## C16H10N4 (C2)
r2SCAN+rVV10 results
C 2p electron count per atom (filled states): 2.7
VBM-referenced center of mass of the occupied C 2p partial DOS: -4.78 eV
H 1s electron count per atom (filled states): 0.7
VBM-referenced center of mass of the occupied H 1s partial DOS: -5.59 eV
N 2p electron count per atom (filled states): 3.6
VBM-referenced center of mass of the occupied N 2p partial DOS: -3.45 eV

## Y2Cu4InGa3 (P-4m2)
r2SCAN results
In 5p electron count per atom (filled states): 2.4
indium 5p band centre (filled states only, Fermi level at zero): -3.24 eV
Ga 4s electron count per atom (filled states): 1.2
gallium 4s band centre (filled states only, Fermi level at zero): -6.65 eV
Ga 4p electron count per atom (filled states): 2.6
gallium 4p band centre (filled states only, Fermi level at zero): -2.69 eV